First-principles data

## SrZn2P2 in P-3m1, under +4.5% shear between [11-20] and [0001]
PET-MAD-S 1.6 (machine-learned potential) results
strain-induced change in total energy: 5.239 meV atom⁻¹
σ_shear: 1.806 GPa

## Sb2STe2, two-dimensional crystal, biaxial in-plane strain ε = +1.2%
PBE0@PBE results
calculated minimum direct band gap: 2.015 eV

## Pb5SSe2Te2 in R3m, -1.2% isotropic strain within the (0001) plane
GFN1-xTB (tight binding) results
strain-induced change in total energy: 1.799 meV atom⁻¹
mean in-plane stress σ_∥ (positive = tensile): -0.889 GPa

## AlB3N3P in Cm
PBEsol results
d_min(N–first shell): 1.395 Å
first-shell N bond distance (max.): 1.588 Å

## BaAg2O2 in I41/amd, -0.5% isotropic strain within the (110) plane
PW91 results
strain-induced change in total energy: 0.319 meV atom⁻¹
mean in-plane stress σ_∥ (positive = tensile): -0.534 GPa

## GePb3C3Sn in Pm
RPBE results
electronic DOS in a window of about ±0.2 eV centered on the Fermi energy: 0.167 states/eV per atom

## Sn5Ge5Si2 in Cm, under +1.8% shear between [100] and [010]
PBE+D3(BJ) results
electronic DOS in a window of about ±0.4 eV centered on the Fermi energy: 0.105 states/eV per atom

## BaSrGa4Te8 in C2, +0.75% [001] uniaxial strain
HSE06@PBE results
calculated band gap: 0.69 eV

## ZnNSe3 in C2/m, at 4.5 GPa
PBE+D3(BJ) results
first-shell Zn bond distance (max.): 2.592 Å
volume strain ε_V: -8.740 %

## ScZnAlO4 in R3m, -1.2% biaxial strain in the (0001) plane
PBEsol results
strain perpendicular to the (0001) plane: 1.031 %

## InBP2 in R3m
rev-vdW-DF2 results
electronic DOS in a window of about ±0.2 eV centered on the Fermi energy: 0.080 states/eV per atom

## In3Al3PSb5 in P3m1
PET-MAD-S 1.6 (machine-learned potential) results
bulk modulus: 50 GPa